We ran r²SCAN+rVV10 on corundum-type Mg4Ta2O9 (No. 165) (remark: the highest polar mode's) and found that its zone-center transverse-optic mode frequency ωTO is 770 cm-1. When rock-salt CaSe (No. 225) is calculated with r²SCAN+D3, the zone-center transverse-optic mode frequency ωTO is 187 cm-1. In the lab, it shows a zone-centre TO phonon of 168 cm⁻¹. We ran vdW-DF-cx on rock-salt KF and found that its zone-center transverse-optic mode frequency ωTO is 180 cm-1. Experiment gives it a zone-centre TO phonon of 191 cm⁻¹ (table mostly at 300 K). We ran GGA-PBE on rhombohedral CdCl2 (No. 166) (remark: the highest polar mode's) and found that its zone-center transverse-optic mode frequency ωTO is 201 cm-1. When rock-salt MnO is calculated with PBE+D3 (remark: D3 may have made this false), the zone-center transverse-optic mode frequency ωTO is 151 cm-1. As measured, it has a zone-centre TO phonon of 262 cm⁻¹ (infrared reflectivity oscillator fit). We ran r²SCAN on gray tin (Sn) and found that its zone-center transverse-optic mode frequency ωTO is 188 cm-1 and its LO phonon frequency at Γ is 188 cm-1. Experimentally, it has a zone-centre TO phonon of 202 cm⁻¹ (diamond, zone-centre optical mode, TO and LO degenerate) and a zone-centre LO phonon of 200 cm⁻¹ (298 K, semiconducting form). We ran r²SCANh on rock-salt KCl (Fm-3m) and found that its zone-center transverse-optic mode frequency ωTO is 145 cm-1. When KCl (Fm-3m) is measured, the zone-centre TO phonon is 142 cm⁻¹ (infrared reflectivity oscillator fit). We ran r²SCAN+D3 on ilmenite NiTiO3 (R-3) (remark: the highest polar mode's) and found that its zone-center transverse-optic mode frequency ωTO is 680 cm-1. When tetragonal WOCl4 (No. 79) is calculated with r²SCAN+D3 (remark: D3 may have made this false; the highest polar mode's), the zone-center transverse-optic mode frequency ωTO is 826 cm-1. We ran HSE06+D3 on CsCl-type CsBr (No. 221) and found that its zone-center transverse-optic mode frequency ωTO is 76.6 cm-1. Experimentally, CsBr (Pm-3m) has a zone-centre TO phonon of 75 cm⁻¹ (CsCl type). When rock-salt TiN is calculated with PBE0, the zone-center transverse-optic mode frequency ωTO is 549 cm-1. When rock-salt SrS is calculated with BEEF-vdW, the zone-center transverse-optic mode frequency ωTO is 170 cm-1. As measured, it has a zone-centre TO phonon of 194 cm⁻¹ (NaCl type). When zinc-blende BAs is calculated with optB88-vdW, the zone-center transverse-optic mode frequency ωTO is 674 cm-1. As measured, it has a zone-centre TO phonon of 704 cm⁻¹ (zincblende, 11B-dominated mode in natural-isotope BAs, no LO-TO splitting observed, Raman spectroscopy). We ran B3LYP on cubic BN (No. 216) and found that its zone-center transverse-optic mode frequency ωTO is 1052 cm-1. When it is measured, the zone-centre TO phonon is 130.9 meV (zincblende). When ceria (CeO2) (Fm-3m) is calculated with RPBE, the zone-center transverse-optic mode frequency ωTO is 235 cm-1. In experiments on CeO2 (Fm-3m), the zone-centre TO phonon is 275 cm⁻¹ (fluorite). We ran rVV10 on rock-salt KBr (Fm-3m) and found that its zone-center transverse-optic mode frequency ωTO is 124 cm-1. Experimentally, KBr (Fm-3m) has a zone-centre TO phonon of 113 cm⁻¹ (infrared reflectivity oscillator fit). We ran HSEsol on B1 LaS and found that its zone-center transverse-optic mode frequency ωTO is 274 cm-1. We ran B3LYP on TlCl (Pm-3m) (remark: negative for an imaginary frequency, so the structure is unstable in this method) and found that its zone-center transverse-optic mode frequency ωTO is -30.3 cm-1. Experimentally, it has a zone-centre TO phonon of 64 cm⁻¹ (far-infrared spectroscopy). When fluorite EuF2 is calculated with HSE, the zone-center transverse-optic mode frequency ωTO is 177 cm-1. When it is measured, the zone-centre TO phonon is 203 cm⁻¹ (fluorite, 80 K). When ferroelectric SrBi2Nb2O9 is calculated with PBE0 (remark: the highest polar mode's), the zone-center transverse-optic mode frequency ωTO is 905 cm-1. We ran vdW-DF-cx on rock-salt YbTe and found that its zone-center transverse-optic mode frequency ωTO is 125 cm-1. Experiment gives it a zone-centre TO phonon of 98 cm⁻¹ (IR). We ran GGA-PBE on α-CsCl and found that its zone-center transverse-optic mode frequency ωTO is 74.0 cm-1. As measured, CsCl (Pm-3m) has a zone-centre TO phonon of 2.95 THz (infrared absorption). We ran vdW-DF2 on γ-CuBr and found that its zone-center transverse-optic mode frequency ωTO is 92.0 cm-1. In experiments on CuBr (F-43m), the zone-centre TO phonon is 125 cm⁻¹ (zincblende). When alpha-Li2IrO3 is calculated with HSE (remark: the highest polar mode's), the zone-center transverse-optic mode frequency ωTO is 602 cm-1.